GGA-PBEsol predicts that ZrTi3Pd4Sn4 (P-43m) has a bulk modulus B_0 of 133 GPa.
GGA-PBEsol predicts that the (0001) surface of D019 Fe3Ge (P63/mmc) (4.2 Å film) has an electronic density of states near the Fermi level (within about 0.2 eV) of 1.122 states/eV per atom, a spin polarisation of the electronic states near the Fermi level of -49.88 % and a maximum site-projected spin moment of 2.269 Bohr magnetons.
PBE+D3(BJ) predicts that a 2D form of In₂SSe₂ (Cm, No. 8) (2L) has a cleaving energy of 0.3 J m⁻².
DFT-LDA gives a (1 0 0) slab of Si₂TiZr (Pmn2₁, No. 31) (7.4-Å-thick slab) an electronic density of states near the Fermi level (within about 0.2 eV) of 0.608 states/eV per atom.
MACE-MPA-0 (machine-learned potential) predicts that CSi₅ (C2/m, No. 12) has an atomic volume of 17 Å^3/atom.
PET-OMAD-S (machine-learned potential) gives an In-on-Ge substitution (In_Ge) (5-fold site) in Ge₃IrLa (I4mm, No. 107) (1 of 15 replaced) a substitutional energy of 0.7 eV.
HSE06@PBE predicts that the (010) surface of SiGeO4 (Cmmm) (15.5 Å film) has an E_vac − E_CBM of 5.2 eV.
GGA-PBEsol predicts that a (1 1 0) slab of Heusler MnNi₂Sn (4.2-Å-thick slab) has a work function of 4.5 eV.
optB88-vdW gives a (1 0 0) slab of O₄RuV (Cmmm, No. 65) (9.8-Å-thick slab) (remark: doubtful: it includes the strain energy of another functional's geometry) a surface energy of 1.3 J m⁻².
SevenNet-l3i5 (machine-learned potential) predicts that a (0 1 0) slab of MgO₄Zn₃ (Cm, No. 8) (6.5-Å-thick slab) has a surface energy of 1.0 J m⁻².
HSE06+D3(BJ) predicts that Bi₄I₄SSe₃ (Pm, No. 6) (remark: doubtful: it includes the strain energy of another functional's geometry) has a ΔE_mix vs. Pnma BiSI and Pnma BiSeI of 2.217 meV per atom.
PET-MAD-S 1.6 (machine-learned potential) gives a (10-11) slab of PtTe (R-3m, No. 166) (10.1-Å-thick slab) a surface energy of 0.8 J m⁻².
DFT-LDA gives Bi2Sb2SeTe5 (Pm) a bulk modulus B_0 of 39 GPa.
r2SCAN+D3(BJ) predicts that a 2D form of OS₂Sb₂ (C2/m, No. 12) (2L) has an E_vac − E_CBM of 3.6 eV.
GGA-PBE predicts that a neutral Ag vacancy (V_Ag) in AgAl₂Cu (P2/m, No. 10) (32-atom supercell) has an electronic density of states near the Fermi level (within about 0.4 eV) of 0.361 states/eV per atom.
r2SCAN+rVV10 predicts that a neutral Sc-on-Li antisite defect (Sc_Li) in CoLiSc₂ (Fm-3m, No. 225) (32-atom host supercell, chemical potentials taken from the elemental phases) has an E_form of 0.7 eV.
GGA-PBEsol gives the (110) surface of LaSO (Cmce) (8.0 Å film) an E_vac − E_CBM of 1.8 eV.
PET-OMat-S (machine-learned potential) gives the (110) surface of Mn2AuAl (Pmmm) (4.5 Å film) a surface energy of 1.2 J m⁻².
DFT-LDA gives Al₂InO₆Y (R32, No. 155) a theoretical band gap E_g of 2.4 eV.
GGA-PBE predicts that a neutral O vacancy (V_O) (site 1 of 2) in O₂Si (P6₃22, No. 182) (36-atom supercell) has an average outward breathing displacement of the defect's nearest neighbours of -0.321 Å and a maximum change in position of a host atom of 0.630 Å.
GGA-PBE predicts that AuCuSn₂ (P-3m1, No. 164) has an electronic density of states near the Fermi level (within about 0.2 eV) of 0.319 states/eV per atom and an avg. Fermi velocity v_F of 11.34 10⁵ m/s.
DFT-LDA predicts that a 2D form of CdI2-type Se₂Sn (2L) has an E_vac − E_VBM of 6.1 eV.
HSE06+D4 predicts that a (11-20) slab of CuIInP (R3m, No. 160) (6.2-Å-thick slab) has an E_vac − E_VBM of 5.5 eV.
GGA-PBE predicts that a neutral Ag-on-Cu antisite defect (Ag_Cu) in AgAlCuNi (F-43m, No. 216) (32-atom supercell) has an electronic density of states near the Fermi level (within about 0.4 eV) of 0.406 states/eV per atom.